Simulation summary

[hybrid DFT (HSE06)] Al₃P₂As (Imm2, no. 44), +1.6% (001) biaxial strain: calculated smallest direct gap = 2.341 eV
[hybrid DFT (HSE06)] Sc₆O (P3̄1m, no. 162), uniaxial strain ∥ [0001]: -1.5%: density of states within about 0.2 eV of the Fermi level = 1.067 states/eV per atom, energy relative to the unstrained cell = 2.053 meV/atom, uniaxial stress, positive in tension = -2.015 GPa
[M06-SX] Sr₂Bi₂O₇ (Imma, no. 74), uniaxial strain ∥ [001]: -0.8%: calculated band gap = 2.26 eV
[PET-OMAD-S (machine-learned potential)] Mg₄Sn₃GeN₈ (P1, no. 1): formation energy = -0.52 eV/atom
[DFT-PBEsol] In₃Al₂N₂P₃ (R3m, no. 160): formation energy = -0.23 eV/atom
[DFT (r2SCAN)] rhombohedral LaAlO3 (R-3c): highest zone-centre vibration of the computed cell = 767.2 cm⁻¹
[DFT-PBEsol] ScTi₂Al₄ (I4/mmm, no. 139): phonon-limited resistivity at 300 K = 31.4 μΩ cm
[DFT-PBEsol] Ba₃Lu₂O₆ (I4/mmm, no. 139): elastic Debye temperature = 302.7 K
[DFT-PBEsol] Cu₄SiGeS₄Te₂ (Cm, no. 8): bulk modulus = 77 GPa
[DFT-PBEsol] LaHfNbO₆ (P3̄1c, no. 163): volume = 14.1 Å³/atom
[hybrid DFT (HSE06)] Ir3Ga2Al (P4/mmm), +1.5% biaxial strain in the (001) plane: calculated band gap = 0.00 eV
[DFT-PBEsol] B2 CoFe, -2.4% (110) biaxial strain: lowest optical phonon at the zone centre (negative if imaginary) = 249.4 cm⁻¹
[DFT-PBEsol] In₂B₄As₃Bi₃ (P3m1, no. 156), cell parameters taken from In₂B₄As₃Sb₃: density of states within about 0.4 eV of the Fermi level = 0.134 states/eV per atom
[SevenNet-0 (machine-learned potential)] CoNiW₂P₄ (P3̄m1, no. 164): shear modulus (Hill average) = 38.32 GPa, Young's modulus (Hill average) = 107.3 GPa, elastic constant C11 = 190.9 GPa, elastic constant C12 = 162.1 GPa, elastic constant C13 = 164.8 GPa, elastic constant C33 = 288.0 GPa
[DFT (r2SCAN)] Y₅N (C2/m, no. 12): volume = 27.0 Å³/atom
[DFT (r2SCAN)] Si₂GeSn (R3̄m, no. 166) (remark: without LO-TO splitting): highest zone-center phonon frequency = 464 cm-1
[PET-MAD-S 1.6+D3(BJ) (machine-learned potential)] InAlGa₂TeSe₃ (Cm, no. 8), +0.8% (100) biaxial strain: lowest optical phonon at the zone centre (negative if imaginary) = 48.85 cm⁻¹
[hybrid DFT (HSE06)] TiMoGe₂Si₂ (Amm2, no. 38): calculated band gap = 0.00 eV
[HLE17] ZnAl₄As₄S (R3m, no. 160), +0.8% (0001) biaxial strain: calculated smallest direct gap = 2.093 eV
[DFT-PBEsol] LuScAu₂O₆ (P2/m, no. 10), +3% (100) biaxial strain: lowest optical phonon at the zone centre (negative if imaginary) = 46.99 cm⁻¹
[DFT-PBEsol] MoAlO4 (Cmmm), on the lattice of MoInO4: lowest optical phonon at the zone centre (negative if imaginary) = -245.9 cm⁻¹
[hybrid DFT (HSE06)] MgZrIrCo (F4̄3m, no. 216), +1.5% (110) biaxial strain: density of states within about 0.2 eV of the Fermi level = 0.096 states/eV per atom, energy relative to the unstrained cell = 7.117 meV/atom, mean in-plane stress, positive in tension = 4.838 GPa
[DFT (r2SCAN)] Au₄CuAl (Cmmm, no. 65): formation energy = -0.20 eV/atom
[r2SCAN+rVV10] NbV₃C₄ (Pmm2, no. 25): calculated band gap = 0.00 eV
[DFT (r2SCAN)] Ta₂ZnAl (Amm2, no. 38), +1% (001) biaxial strain: lattice constant a = 4.153 Å, lattice constant b = 3.010 Å, lattice constant c = 10.50 Å, density = 11.49 g/cm³, mean distance to the nearest neighbour = 2.623 Å, shortest distance from Ta to its first shell of neighbours = 2.735 Å
[vdW-DF3-opt1] CsMg4PAs2 (P4/mmm), +2% biaxial strain in the (100) plane, other dimensions held: lowest optical phonon at the zone centre (negative if imaginary) = 38.57 cm⁻¹
[DFT-PBEsol] LaAuTe (P4/nmm): lowest optical phonon at the zone centre (negative if imaginary) = 29.08 cm⁻¹
[optB88-vdW] AuFe2Zn (P4/mmm): net magnetic moment = 1.29 μB/atom
[DFT-PBEsol] chalcopyrite AgFeSe₂ (I4̄2d, no. 122) (remark: doubtful: the gap is so narrow that the bands may be crossed or inverted): calculated smallest direct gap = 0.494 eV
[BEEF-vdW] Cd₄SSe₂Te (R3m, no. 160), +2% (101̄0) biaxial strain: energy relative to the unstrained cell = 3.992 meV/atom, mean in-plane stress, positive in tension = 1.145 GPa
[MACE-MPA-0 (machine-learned potential)] LiGeSb (P6₃mc, no. 186): volume = 24.3 Å³/atom
[DFT (LDA)] MnNbPt₂ (P4/mmm, no. 123): density of states within about 0.2 eV of the Fermi level = 0.491 states/eV per atom, mean Fermi velocity = 4.039 10⁵ m/s, spin polarisation near the Fermi level = -24.15 %, largest spin moment on one atom = 2.078 μB